1. a-Al₂O₃ on (2̄01)-oriented β-Ga₂O₃, Ga atom (bonded to 4 O at 1.82 to 1.89 Å; 3.3 Å from the defect's centre; 0.5 Å into the amorphous Al2O3 from the interface) at an O vacancy with added 2 H (charge +4; 2.5 Å into the β-Ga2O3 from the interface) in a stack: HSE06 hybrid DFT (remark: one small model of the interface; the glass has partly ordered; includes a wider rearrangement of the stack; atoms move off their sites; the passivant doesn't stay bonded at the defect) intrinsic-atomic-orbital (IAO) charge of Ga (ground state) 1.13 e